First-principles data

TASK run on H interstitial near the amorphous Y2O3/amorphous SiO2 interface, 1.3 Å into the amorphous SiO2 from interface 1, bonded to 1 O at charge +1, bonded to 1 Si at charge -1 (remark: one site in one model; includes a wider rearrangement of the stack; not converged with the cell's size; the same calculation in HSE06 missed its lab check) finished: +1/-1 CTL referenced to the VBM of amorphous Y2O3 = 2.41 eV